Simulation summary

PBE0-D3(BJ)//ωB97X-D3(BJ) run on the gas-phase dissociation SiF4(thf) → SiF3(thf) + F, thf: tetrahydrofuran (remark: not checked against measurements) finished: BDE(0 K) = 6.58 eV
hybrid DFT (HSE06) run on macedonite (lead titanate), Wᵢ (remark: a lower state may be missing; an unsure finite-size correction; the guest may have taken a host atom's site; this method missed its lab check on levels) finished: emission linewidth at room temperature for hole capture by the +5 charge state = 0.65 eV
ωB97M-V//ωB97X-D3(BJ) run on gas-phase oxidative addition Ir(Me-amd)(CO)2 + H2 → IrH2(Me-amd)(CO)2, Me-amd: N,N'-dimethylacetamidinate (remark: this method missed its lab check on activation energies) finished: enthalpy barrier at 298 K with respect to the free reactants on the singlet potential energy surface = 71.8 kJ mol⁻¹
HSE06-D3(BJ)//r2SCAN+rVV10 run on amorphous HfO2 with 6.7 OH per nm², reaction O-H* + Hf(NEtMe)4 → O-Hf(NEtMe)3* + HNEtMe (Hf(NEtMe)4 = tetrakis(ethylmethylamido)hafnium) at a full inhibitor layer of aniline (bound by aniline + OH* → C6H6N* + H2O; 4.2 per nm²), 1.19 nm² cell (remark: not checked against measurements; a surface atom is drawn up, over an unknown barrier; an unconfirmed saddle; crowded by its periodic images; one patch of a glass that a learned potential made) finished: transition-state energy relative to the adsorbed state = 2.46 eV
optB88-vdW//rev-vdW-DF2 run on reaction NH* + O* → OH* + N* on Mo/Si-terminated tetragonal MoSi2(110) (remark: not checked against measurements) finished: reaction energy relative to isolated adsorbed species, without coadsorbate interactions = 0.51 eV
r2SCAN+rVV10 run on otherwise clean Si(001)-2×1 with an in-plane strain of +1.5%, reaction SiH2* → SiH* + H* (decomposition of an adsorbed fragment; the group's H moves to a surface Si atom that is two bonds from its site) bridging the two atoms of one dimer (Si and Si), slab model with a 2.44 nm² lateral cell finished: transition-state interatomic distance of the H–Si bond made in the reaction = 1.70 angstrom, TS bond length of the Si–H bond that is cleaved = 2.08 angstrom, lower bound on the imaginary mode frequency at the first-order saddle point = 882 cm^-1
B3LYP-D4/C-PCM with 12 explicit outer waters run on Ru(NO₂)(H₂O)₅²⁺ (aq), octahedral, doublet, ligand bound by 1 N; ligand, in any protonation state: nitrite finished: Ru–N(ligand) distance (mean) = 2.013 angstrom, mean Ru–O(H2O) bond length = 2.061 angstrom, number of H-bonds donated by the solute to the outer waters = 10, number of hydrogen bonds donated to the solute by outer-shell water molecules = 4
r2SCAN ΔSCF on HSE06 geometries run on amorphous Al₂O₃ with an amorphous HfO₂ overlayer, O atom (bonded to 1 Al at 1.74 Å and 2 Hf at 1.99 to 2.76 Å; 3.2 Å from the defect's centre; 1.3 Å into the amorphous Al2O3 from the interface) at an O vacancy (charge -2; 0.5 Å into the amorphous Al2O3 from the interface) in a stack (remark: atoms' shifts narrowly missed their lab check; one small model of the interface) finished: O 1s binding energy shift with respect to the same atom without the defect = -0.65 eV
binary-encounter-Bethe (BEB) theory on Hartree-Fock orbitals with an ωB97M-V threshold run on gaseous CF3I, name: trifluoroiodomethane (remark: not checked against measurements) finished: total electron-impact ionization cross section at 12 eV = 0.554 Å², total electron-impact ionization cross section at 15 eV = 1.59 Å², total electron-impact ionization cross section at 20 eV = 3.06 Å², total electron-impact ionization cross section at 30 eV = 5.55 Å², total electron-impact ionization cross section at 50 eV = 7.87 Å², total electron-impact ionization cross section at 70 eV = 8.56 Å²
PBEsol on rescaled r2SCAN geometries run on W (tungsten) (Im3̄m, No. 229), one iodine atom captured by a single vacancy, vacancy creation plus I insertion beside 14 W, HI dissociating to supply I and give off H₂ (remark: not checked against measurements) finished: E_sol (no ZPE) = 4.38 eV, solution energy with zero-point vibrational energy (ZPVE) evaluated at the r2SCAN level = 4.40 eV
PW6B95-D3(BJ)//ωB97X-D3(BJ) run on the gas-phase oxidative addition Pt(CH3)2(CO) + H2 → PtH2(CH3)2(CO) (remark: the same calculation in ωB97M-V missed its lab check on transition metals' reaction enthalpies; a species has a lower, rearranged form; strong spin-orbit coupling is left out; a species is a high-lying triplet, not what would really form) finished: heat of reaction ΔH at 298 K = 189.5 kJ mol⁻¹
HSE06 on r2SCAN geometries run on amorphous In-Zn oxide (In:Zn = 1:5), O atom (bonded to 4 Zn; to 1 In and 3 Zn without the defect; 2.23 Å from the defect) at interstitial H (charge -1; as a hydroxyl; nearest metals Zn at 2.4 Å, Zn at 2.5 Å, Zn at 2.5 Å, Zn at 2.5 Å and Zn at 2.6 Å) (remark: such values missed their lab check; a learned potential made the glass; it may ionize in a larger cell; metals trap two of the electrons, and in HSE06 such forms are almost never as stable as charge +1) finished: ¹⁷O quadrupolar coupling constant C_Q = 1.98 MHz
r2SCAN+rVV10 run on isolated Ir adatom on Ta(110) under 3% biaxial tensile strain finished: adatom–Ta bond length (shortest) at the most stable site = 2.46 angstrom, had at the global-minimum site (zero at the clean surface's outermost atom) = 1.68 angstrom, q_Bader at the most stable adsorption site = -1.25 e, abs(ms) of the adatom from Hirshfeld partitioning, lowest-energy adsorption site = 0.00 μB
r2SCAN+rVV10//rev-vdW-DF2 run on elementary step HCHO* + * → HCO* + H* on Mo(321) (remark: the same calculation in rev-vdW-DF2 missed its lab check) finished: activation barrier relative to the adsorbed reactant = 0.53 eV, transition-state level on the energy profile, with the gas-phase reactant as zero = -2.31 eV
transition-state theory on r2SCAN+rVV10 run on beta-Si₃N₄ (0001) with 6.0 OH and 6.0 NH groups per nm², reaction O-H* + Hf(NO3)4 → O-Hf(NO3)3* + HNO3, 1.50 nm² slab cell, gas phase at 10 Pa (remark: not checked against measurements; the slab has a lower form) finished: EA (Arrhenius) for volatile product desorption at 250 °C = 0.76 eV, log10 of the product desorption prefactor in s⁻¹ (250 °C) = 19.1, log10 k_des (k_des in s⁻¹) for the gaseous product at 250 °C = 11.8
DFT (r2SCAN) run on Rh interstitial in a-TiN, seeded in the largest open-volume sites and relaxed, site-averaged (remark: not checked against measurements; a learned potential made the glass) finished: solution energy referenced to bulk Rh = 0.49 eV
optB86b-vdW on r2SCAN geometries run on TiAlN₂ (titanium aluminum nitride) (I4₁/amd, No. 141), Sn diffusion via vacancies, ordered alloy, substitutional on the N site, paired with a N vacancy (remark: the same calculation in r2SCAN missed its lab check; diffusion in real samples may be far faster) finished: activation energy of diffusion with equilibrium vacancies, referenced to N₂ = 6.09 eV
DD-RSH-CAM run on B-tantalum pentoxide, Nb_Ta (remark: less sure for a partly filled d or f shell) finished: ε(0/−) − Ev = 4.86 eV, Ec − ε(0/−) = 0.80 eV, ε(−/2−) − Ev = 5.30 eV, Ec − ε(−/2−) = 0.35 eV
rev-vdW-DF2 on r2SCAN+rVV10 geometries run on low-k organosilicate glass (SiCOH) with a 1:1 CH3:Si ratio (Si₂₂C₂₂O₃₃H₆₆ supercell), reaction Si-O + H2 → Si-H + H-O of one molecule with one Si-O bond, one representative site, d(Si–O) = 1.63 Å, ∠Si–O–Si = 133°, attacked Si bound to 3 O + 1 C, leaving O to 2 Si (remark: barely checked against measurements; the glass is a bond-switching model; probably about 0.2 eV too low, to judge by coupled cluster on molecules) finished: saddle-point energy (isolated molecule + pristine glass taken as zero) = 2.57 eV, activation energy Ea from the lowest-energy pre-reaction state at the bond = 2.44 eV
DFT (r2SCAN) run on amorphous Ga2O3, Ga atom (bonded to 5 O; 3.36 Å from the defect) at interstitial H (charge -1; as H on metal; nearest metals Ga at 1.5 Å, Ga at 2.7 Å, Ga at 2.9 Å, Ga at 3.1 Å and Ga at 3.4 Å) (remark: not checked against measurements; a learned potential made the glass; usually not the lowest form at this charge; without the cell's charged background, about 0.2 eV higher per unit of positive charge; with the core hole its sign may differ) finished: Ga 1s binding energy shift in the initial-state approximation, relative to the Ga mean in the pristine film = -0.06 eV, defect-induced initial-state shift in the Ga 1s binding energy of the same atom = 0.04 eV
DD-PBE0 run on F-doped amorphous In-Ga-O (one F_O, In:Ga = 1:2), on O site, pre-defect bond distances to Ga/In/In = 1.82/2.10/2.21 Å (remark: a learned potential made the glass; not checked against measurements; one site in one model) finished: ΔE for filling V_O with ½F₂ (q = 0 → +1, EF = E_CBM, negative if favorable) = -3.86 eV, ΔE for filling V_O with ½F₂ (q = +2 → +1, EF = E_CBM, negative if favorable) = -5.36 eV
rev-vdW-DF2 run on adlayer of RuCp on Ru(0001), slab area 1.02 × 10⁻¹⁴ cm² per cell finished: eΦ at an adsorbate coverage of 1.0 per nm² = 4.47 eV, Bader net charge per adsorbed species (mean) at 1.0/nm² = 0.11 e, eΦ at an adsorbate coverage of 2.0 per nm² = 3.84 eV, Bader net charge per adsorbed species (mean) at 2.0/nm² = 0.08 e, eΦ at an adsorbate coverage of 2.9 per nm² = 3.80 eV, Bader net charge per adsorbed species (mean) at 2.9/nm² = 0.01 e
HSE06 on r2SCAN geometries run on amorphous InGaZnO_x (In/Ga/Zn molar ratio 2/1/1), In atom (bonded to 6 O; 2.62 Å from the defect) at interstitial H (charge +1; as a hydroxyl; nearest metals In at 2.6 Å, In at 2.7 Å, In at 2.7 Å, Zn at 2.8 Å and Ga at 3.2 Å) (remark: such values missed their lab check, which had only other elements; a learned potential made the glass) finished: ¹¹⁵In quadrupolar coupling constant C_Q = 152 MHz
r2SCAN+rVV10 on rescaled rev-vdW-DF2 geometries run on S in place of one Co atom 0.9 Å below the Co/Si-terminated CoSi(100) surface, S relaxes off the site (remark: the same calculation in rev-vdW-DF2 missed its lab check on pure metals; the slab may have a lower magnetic state; metastable, as the impurity lies lower away from the site) finished: E_segr from a like site at 4.3 Å depth to this site (negative if exothermic) = -4.76 eV